According to rev-vdW-DF2//r²SCAN+rVV10, the reaction 1/2 I2(g) → I(surface) on I-adsorbed Nb(110) (θ = 4.3 I/nm², initially adsorbate-free surface) (A = 0.92 nm² per surface cell) (remark: r2SCAN+rVV10 missed its lab check) has a mean differential reaction energy over the range from zero to this coverage of -2.87 eV and an average ΔE of reaction over the coverage range from 3.3 per nm² to the present coverage of -2.73 eV.
According to HSE06//r²SCAN+rVV10, the reaction H(surface) + HCl(g) → Cl(surface) + H2(g) on Ge(100)-(2×1):H (one H on each dimer atom) with 0.8 H per nm² replaced by Cl (A = 1.28 nm² per surface cell) (remark: r2SCAN+rVV10 missed its lab check on metals) has a mean differential reaction energy over the range from zero to this coverage of -0.52 eV.
At the RPBE//r²SCAN+rVV10 level, the reaction HBr(g) → Br(surface) + 1/2 H2(g) on initially bare CoSi2(111), ending in a Si-Co-Si trilayer, after adsorbing 12.8 Br per nm² (1.10 nm² cell) (remark: not checked against measurements; a rebuilt layer, which a real surface needn't reach) shows a mean differential reaction energy over the range from zero to this coverage of -0.45 eV.
At the r²SCAN+rVV10 level, the reaction NH2(surface) + 1/2 Br2(g) → Br(surface) + 1/2 N2(g) + H2(g) on GaN(10-10), with one NH2 on each top Ga and one H on each top N, after replacing 2.0 NH2 per nm² by Br (0.99 nm² cell) (remark: not checked against measurements) shows a mean differential reaction energy over the range from zero to this coverage of -0.73 eV.